HfZrO$_{4}$ (hafnium zirconate) in #7, Sb substituting for Hf, total magnetization (μB): 1 for q = 0, 0 for q = -1
functional: DD-r2SCAN
remark: one charge is never the lowest (negative U); such values missed their lab check
energy released on relaxing charge state 0 from the equilibrium geometry of charge state -1 to its own: 1.20 eV
Huang–Rhys factor on the q = 0 potential energy surface, starting from the q = -1 structure: 26
effective vibrational quantum ħΩ at charge 0 along the generalized coordinate Q between charge states 0 and -1: 41 meV
energy released on relaxing charge state -1 from the equilibrium geometry of charge state 0 to its own: 1.26 eV
Huang–Rhys factor on the q = -1 potential energy surface, starting from the q = 0 structure: 29
effective vibrational quantum ħΩ at charge -1 along the generalized coordinate Q between charge states 0 and -1: 38 meV

zincite (zinc monoxide), Na substituting for Zn next to an O-site vacancy, total magnetization (μB): 0 for q = +1, 1 for q = 0
functional: HISS
remark: one charge is never the lowest (negative U); such values missed their lab check
energy released on relaxing charge state +1 from the equilibrium geometry of charge state 0 to its own: 1.37 eV
Huang–Rhys factor on the q = +1 potential energy surface, starting from the q = 0 structure: 79
effective vibrational quantum ħΩ at charge +1 along the generalized coordinate Q between charge states +1 and 0: 15 meV
effective vibrational quantum ħΩ at charge 0 along the generalized coordinate Q between charge states +1 and 0: 17 meV
luminescence band width at 0 K for capture of a hole by the defect with charge 0: 0.44 eV

zinc-blende gallium(III) antimonide, Ga-site vacancy, total magnetization (μB): 2 for q = -1, 1 for q = -2
functional: HSE06
remark: the spin is unsure; such values missed their lab check
energy released on relaxing charge state -1 from the equilibrium geometry of charge state -2 to its own: 0.06 eV
Huang–Rhys factor on the q = -1 potential energy surface, starting from the q = -2 structure: 6.1
effective vibrational quantum ħΩ at charge -1 along the generalized coordinate Q between charge states -1 and -2: 9 meV
energy released on relaxing charge state -2 from the equilibrium geometry of charge state -1 to its own: 0.08 eV
Huang–Rhys factor on the q = -2 potential energy surface, starting from the q = -1 structure: 7.3
effective vibrational quantum ħΩ at charge -2 along the generalized coordinate Q between charge states -1 and -2: 10 meV

hexagonal La2O3 in P-3m1, interstitial O, net spin 1 μB at charge -1 and 0 μB at charge -2
functional: HISS
remark: one charge is never the lowest (negative U); such values missed their lab check
energy released on relaxing charge state -1 from the equilibrium geometry of charge state -2 to its own: 1.34 eV
Huang–Rhys factor on the q = -1 potential energy surface, starting from the q = -2 structure: 48
effective vibrational quantum ħΩ at charge -1 along the generalized coordinate Q between charge states -1 and -2: 24 meV
energy released on relaxing charge state -2 from the equilibrium geometry of charge state -1 to its own: 1.45 eV
Huang–Rhys factor on the q = -2 potential energy surface, starting from the q = -1 structure: 51
effective vibrational quantum ħΩ at charge -2 along the generalized coordinate Q between charge states -1 and -2: 25 meV

diamond-cubic germanium in #227, substitutional Au dopant
functional: DD-RSH-CAM
remark: an unsure finite-size correction; unreliable, as a larger cell changes the relaxation energy greatly; this method missed its lab check on levels
Franck–Condon shift for electron capture at charge 0: 0.17 eV

cubic aluminium arsenide, antisite Al on the As sublattice, total magnetization (μB): 3 for q = +1, 2 for q = 0
functional: r²SCAN
remark: such values missed their lab check
energy released on relaxing charge state +1 from the equilibrium geometry of charge state 0 to its own: 0.26 eV
Huang–Rhys factor on the q = +1 potential energy surface, starting from the q = 0 structure: 14
effective vibrational quantum ħΩ at charge +1 along the generalized coordinate Q between charge states +1 and 0: 17 meV
energy released on relaxing charge state 0 from the equilibrium geometry of charge state +1 to its own: 0.27 eV
Huang–Rhys factor on the q = 0 potential energy surface, starting from the q = +1 structure: 15
effective vibrational quantum ħΩ at charge 0 along the generalized coordinate Q between charge states +1 and 0: 17 meV

HfSiO$_{4}$ (hafnium(IV) silicate) in #141, Mn substituting for Hf, total magnetization (μB): 4 for q = +1, 3 for q = 0
functional: HSE06
remark: the spin is unsure; such values missed their lab check
energy released on relaxing charge state +1 from the equilibrium geometry of charge state 0 to its own: 0.81 eV
Huang–Rhys factor on the q = +1 potential energy surface, starting from the q = 0 structure: 20
effective vibrational quantum ħΩ at charge +1 along the generalized coordinate Q between charge states +1 and 0: 30 meV
energy released on relaxing charge state 0 from the equilibrium geometry of charge state +1 to its own: 1.18 eV
Huang–Rhys factor on the q = 0 potential energy surface, starting from the q = +1 structure: 27
effective vibrational quantum ħΩ at charge 0 along the generalized coordinate Q between charge states +1 and 0: 36 meV

sapphire (aluminum(III) oxide), Si substituting for Al, total magnetization (μB): 1 for q = -2, 0 for q = -3
functional: HSE06
remark: such values missed their lab check
energy released on relaxing charge state -2 from the equilibrium geometry of charge state -3 to its own: 2.60 eV
energy released on relaxing charge state -3 from the equilibrium geometry of charge state -2 to its own: 1.61 eV

α-quartz SiO2 in P3221, Al on Si's site next to Sn on Si's site, net spin 2 μB at charge +1 and 1 μB at charge 0, in a metastable form at charge 0
functional: r²SCAN
remark: one charge would lose its carrier to a band; depends on the cell's size; from an extrapolated curve; such values missed their lab check
energy released on relaxing charge state +1 from the equilibrium geometry of charge state 0 to its own: 0.39 eV
Huang–Rhys factor on the q = +1 potential energy surface, starting from the q = 0 structure: 7.1

zinc-blende ZnS, Ti substituting for Zn, total magnetization (μB): 0 for q = +2, 1 for q = +1
functional: HISS
remark: such values missed their lab check
energy released on relaxing charge state +2 from the equilibrium geometry of charge state +1 to its own: 0.57 eV
Huang–Rhys factor on the q = +2 potential energy surface, starting from the q = +1 structure: 18
effective vibrational quantum ħΩ at charge +2 along the generalized coordinate Q between charge states +2 and +1: 31 meV
energy released on relaxing charge state +1 from the equilibrium geometry of charge state +2 to its own: 0.60 eV
Huang–Rhys factor on the q = +1 potential energy surface, starting from the q = +2 structure: 18
effective vibrational quantum ħΩ at charge +1 along the generalized coordinate Q between charge states +2 and +1: 31 meV

wurtzite aluminium nitride in #186, Pd substituting for Al, total magnetization (μB): 1 for q = -2, 0 for q = -3
functional: HSE06
remark: such values missed their lab check
energy released on relaxing charge state -2 from the equilibrium geometry of charge state -3 to its own: 0.80 eV
Huang–Rhys factor on the q = -2 potential energy surface, starting from the q = -3 structure: 32
effective vibrational quantum ħΩ at charge -2 along the generalized coordinate Q between charge states -2 and -3: 20 meV
energy released on relaxing charge state -3 from the equilibrium geometry of charge state -2 to its own: 0.85 eV
Huang–Rhys factor on the q = -3 potential energy surface, starting from the q = -2 structure: 31
effective vibrational quantum ħΩ at charge -3 along the generalized coordinate Q between charge states -2 and -3: 22 meV

polar orthorhombic hafnium(IV) oxide in #29, In substituting for Hf, total magnetization (μB): 0 for q = -1, 1 for q = -2
functional: HSE06
remark: one charge is never the lowest (negative U); from an extrapolated curve; such values missed their lab check
energy released on relaxing charge state -2 from the equilibrium geometry of charge state -1 to its own: 0.84 eV
Huang–Rhys factor on the q = -2 potential energy surface, starting from the q = -1 structure: 20

alpha-quartz GeO2 in P3121, vacancy of Ge, net spin 1 μB at charge -3 and 0 μB at charge -4
functional: r²SCAN
remark: one charge is never the lowest (negative U); an unsure charge correction; such values missed their lab check
energy released on relaxing charge state -4 from the equilibrium geometry of charge state -3 to its own: 1.39 eV

bixbyite In2O3 in Ia-3, Co on In's site, on the In site with 6 O neighbours at a mean 2.18 Å, net spin 1 μB at charge +1 and 2 μB at charge 0, in a metastable form at charge 0
functional: HSE06
remark: a lower electronic state was found; such values missed their lab check
energy released on relaxing charge state +1 from the equilibrium geometry of charge state 0 to its own: 0.94 eV
Huang–Rhys factor on the q = +1 potential energy surface, starting from the q = 0 structure: 22
effective vibrational quantum ħΩ at charge +1 along the generalized coordinate Q between charge states +1 and 0: 39 meV
energy released on relaxing charge state 0 from the equilibrium geometry of charge state +1 to its own: 1.04 eV
Huang–Rhys factor on the q = 0 potential energy surface, starting from the q = +1 structure: 27
effective vibrational quantum ħΩ at charge 0 along the generalized coordinate Q between charge states +1 and 0: 35 meV

cubic yttrium sesquioxide, O self-interstitial, total magnetization (μB): 1 for q = +1, 0 for q = 0
functional: HISS
remark: from an extrapolated curve; such values missed their lab check
energy released on relaxing charge state +1 from the equilibrium geometry of charge state 0 to its own: 1.67 eV
Huang–Rhys factor on the q = +1 potential energy surface, starting from the q = 0 structure: 53

monoclinic gallium sesquioxide, Os substituting for Ga, 6-fold O-coordinated Ga site, mean distance 2.00 Å, total magnetic moment 2 μB for q = +1 and 1 μB for q = 0
functional: DD-r2SCAN
remark: such values missed their lab check
energy released on relaxing charge state +1 from the equilibrium geometry of charge state 0 to its own: 0.87 eV
Huang–Rhys factor on the q = +1 potential energy surface, starting from the q = 0 structure: 14
effective vibrational quantum ħΩ at charge +1 along the generalized coordinate Q between charge states +1 and 0: 55 meV
energy released on relaxing charge state 0 from the equilibrium geometry of charge state +1 to its own: 0.86 eV
Huang–Rhys factor on the q = 0 potential energy surface, starting from the q = +1 structure: 14
effective vibrational quantum ħΩ at charge 0 along the generalized coordinate Q between charge states +1 and 0: 54 meV

4H-carborundum, antisite Si on the C sublattice next to interstitial F, C k-site, spin moment 1 μB at q = +2, 0 μB at q = +1, not the ground-state structure at q = +1 but a metastable one
functional: DD-r2SCAN
remark: one charge is never the lowest (negative U); such values missed their lab check
energy released on relaxing charge state +2 from the equilibrium geometry of charge state +1 to its own: 0.57 eV
Huang–Rhys factor on the q = +2 potential energy surface, starting from the q = +1 structure: 15
effective vibrational quantum ħΩ at charge +2 along the generalized coordinate Q between charge states +2 and +1: 34 meV
energy released on relaxing charge state +1 from the equilibrium geometry of charge state +2 to its own: 0.86 eV
Huang–Rhys factor on the q = +1 potential energy surface, starting from the q = +2 structure: 18
effective vibrational quantum ħΩ at charge +1 along the generalized coordinate Q between charge states +2 and +1: 46 meV

MgO in Fm-3m, Au on Mg's site, net spin 1 μB at charge +2 and 2 μB at charge +1
functional: r²SCAN
remark: the spin is unsure; such values missed their lab check
energy released on relaxing charge state +2 from the equilibrium geometry of charge state +1 to its own: 1.17 eV
Huang–Rhys factor on the q = +2 potential energy surface, starting from the q = +1 structure: 17
effective vibrational quantum ħΩ at charge +2 along the generalized coordinate Q between charge states +2 and +1: 61 meV
energy released on relaxing charge state +1 from the equilibrium geometry of charge state +2 to its own: 1.45 eV
Huang–Rhys factor on the q = +1 potential energy surface, starting from the q = +2 structure: 22
effective vibrational quantum ħΩ at charge +1 along the generalized coordinate Q between charge states +2 and +1: 61 meV

β-trisilicon tetranitride, interstitial O next to interstitial O, total magnetization (μB): 0 for q = -2, 1 for q = -3, metastable minimum for q = -2
functional: DD-r2SCAN
remark: a lower electronic state was found; one charge is never the lowest (negative U); the pair isn't bound at some charges; such values missed their lab check
energy released on relaxing charge state -2 from the equilibrium geometry of charge state -3 to its own: 2.64 eV
Huang–Rhys factor on the q = -2 potential energy surface, starting from the q = -3 structure: 43
effective vibrational quantum ħΩ at charge -2 along the generalized coordinate Q between charge states -2 and -3: 59 meV
effective vibrational quantum ħΩ at charge -3 along the generalized coordinate Q between charge states -2 and -3: 42 meV

InGaZnO$_{4}$ (indium gallium zinc oxide) in #10, Li substituting for Zn next to N substituting for O, with an ordered cation distribution, O site with local environment 2 Ga + 2 Zn, mean neighbour distance 2.03 Å, net spin moment 2 μB when the charge is +2 and 1 μB when it is +1, in a metastable geometry when it is +2
functional: r²SCAN
remark: one charge is never the lowest (negative U); one charge would lose its carrier to a band; from an extrapolated curve; such values missed their lab check
energy released on relaxing charge state +2 from the equilibrium geometry of charge state +1 to its own: 0.99 eV
Huang–Rhys factor on the q = +2 potential energy surface, starting from the q = +1 structure: 43

wurtzite gallium mononitride, Mg substituting for Ga next to Zn substituting for Ga, total magnetization (μB): 1 for q = -1, 0 for q = -2
functional: HSE06
remark: the pair isn't bound at some charges; such values missed their lab check
energy released on relaxing charge state -1 from the equilibrium geometry of charge state -2 to its own: 0.40 eV
Huang–Rhys factor on the q = -1 potential energy surface, starting from the q = -2 structure: 9.4
effective vibrational quantum ħΩ at charge -1 along the generalized coordinate Q between charge states -1 and -2: 32 meV
energy released on relaxing charge state -2 from the equilibrium geometry of charge state -1 to its own: 0.53 eV
Huang–Rhys factor on the q = -2 potential energy surface, starting from the q = -1 structure: 11
effective vibrational quantum ħΩ at charge -2 along the generalized coordinate Q between charge states -1 and -2: 39 meV

c-elemental silicon, substitutional Ga dopant next to a substitutional S dopant, total magnetization (μB): 0 for q = +1, 1 for q = 0
functional: HISS
remark: such values missed their lab check
energy released on relaxing charge state +1 from the equilibrium geometry of charge state 0 to its own: 0.04 eV
Huang–Rhys factor on the q = +1 potential energy surface, starting from the q = 0 structure: 2.0
effective vibrational quantum ħΩ at charge +1 along the generalized coordinate Q between charge states +1 and 0: 22 meV
energy released on relaxing charge state 0 from the equilibrium geometry of charge state +1 to its own: 0.04 eV
Huang–Rhys factor on the q = 0 potential energy surface, starting from the q = +1 structure: 1.8
effective vibrational quantum ħΩ at charge 0 along the generalized coordinate Q between charge states +1 and 0: 21 meV

cubic boron monoarsenide in #216, antisite As on the B sublattice, total magnetization (μB): 1 for q = +1, 0 for q = 0
functional: HISS
remark: such values missed their lab check
energy released on relaxing charge state +1 from the equilibrium geometry of charge state 0 to its own: 0.06 eV
Huang–Rhys factor on the q = +1 potential energy surface, starting from the q = 0 structure: 1.9
effective vibrational quantum ħΩ at charge +1 along the generalized coordinate Q between charge states +1 and 0: 33 meV
energy released on relaxing charge state 0 from the equilibrium geometry of charge state +1 to its own: 0.06 eV
Huang–Rhys factor on the q = 0 potential energy surface, starting from the q = +1 structure: 1.9
effective vibrational quantum ħΩ at charge 0 along the generalized coordinate Q between charge states +1 and 0: 32 meV

ZB gallium monoarsenide, Zn substituting for Ga next to an As-site vacancy, total magnetization (μB): 0 for q = 0, 1 for q = -1, metastable minimum for q = 0
functional: HSE06
remark: one charge is never the lowest (negative U); such values missed their lab check
energy released on relaxing charge state 0 from the equilibrium geometry of charge state -1 to its own: 0.38 eV
energy released on relaxing charge state -1 from the equilibrium geometry of charge state 0 to its own: 0.49 eV